{"formula": "beta-Ga2O3", "sg": "C2/m", "case": "In–Mg defect pair (InGa–MgGa), charge +1, spin 1, on the Ga site with 6 O at a mean 2.00 Å and the Ga site with 6 O at a mean 2.00 Å, about C1 symmetry, nucleus: Ga with 6 O at 1.92 to 2.12 Å, 2.12 Å from the atom with the most spin", "xc": "DD-PBE0 on HSE06 geometries", "remark": "the isotropic part lacks core polarization", "isotropic ⁶⁹Ga hyperfine coupling a [MHz]": -18.4, "axial ⁶⁹Ga hyperfine coupling b (A∥ = a + 2b) [MHz]": 0.17}
{"formula": "Cr at the (21-31) twin boundary in hcp Ru", "case": "most stable site, one solute atom per 0.93 nm²", "xc": "DFT-r2SCAN", "shortest Cr-Ru distance from the solute [Å]": 2.26, "Bader charge of the Cr solute [e]": 0.80, "Hirshfeld magnetic moment of the Cr solute [μB]": 1.35, "Voronoi volume of the Cr solute [Å³]": 13.2}